compound	space group	case	method	remark	result
orthorhombic O4TaV	Cmmm	opposite spins on successive (001) layers	DFT (PBE)	-	maximum local spin moment 1.665 μ_B; ΔE with respect to the FM-initialized state 123.5 meV per V atom
rhombohedral Fe2LaO6Ru	R3	-	r2SCAN meta-GGA	-	maximum local spin moment 3.741 μ_B
tetragonal Ca2O6TiV	P4/mmm	at 4.5 gigapascals	DFT (PBEsol)	doubtful	maximum local spin moment 0.284 μ_B
orthorhombic CaMg2Mn2O7	Cmc21	-	PBE+U	-	maximum local spin moment 3.150 μ_B
monoclinic HfO6RuSr2	C2/m	-	DFT (PBEsol)	doubtful	maximum local spin moment 1.381 μ_B
tetragonal B2Mn5Si	I4/mcm	-	DFT (PBE)	-	maximum local spin moment 1.710 μ_B
trigonal MoS2Se2V	P3m1	+2.4% (0001) biaxial strain, out-of-plane dimension fixed	PBE+D3(BJ)	-	maximum local spin moment 0.764 μ_B; elastic strain energy 14.29 meV atom⁻¹; mean biaxial stress (tension positive) 5.100 GPa
Se8VWZr2	-	2D form	r2SCAN meta-GGA	not the ground state; doubtful	maximum local spin moment 1.565 μ_B
SSeV	-	2D form, biaxially strained in plane by -0.5%	PW91	-	maximum local spin moment 0.887 μ_B
rhombohedral Ni3O8SrV	R-3m	-	PBE+U	-	maximum local spin moment 1.340 μ_B
cubic Cs2F6MoZn	Fm-3m	-	HSE06 hybrid DFT	-	maximum local spin moment 1.148 μ_B
Ba2Ca2MnF10	C2/m	-	r2SCAN meta-GGA	-	maximum local spin moment 4.620 μ_B
orthorhombic F4FeMg	Cmmm	[001] axis strained uniaxially by -2.25%	B3LYP	-	maximum local spin moment 3.732 μ_B
tetragonal BF5Ni	P4/n	-	r2SCAN meta-GGA	-	maximum local spin moment 1.780 μ_B
tetragonal BaCo2LaO6	P4/mmm	-2% isotropic strain within the (001) plane	DFT (PBEsol)	doubtful	maximum local spin moment 1.682 μ_B
rhombohedral Ni2P2S3Se3	R3	-	r2SCAN+rVV10	-	maximum local spin moment 1.322 μ_B